Simulation summary

DFT-r2SCAN predicts that Hf<sub>4</sub>Ru<sub>5</sub>Sn (space group P4/mmm) has a dip position in the reflection spectrum of 540 nm and a dip reflectance of 46 %.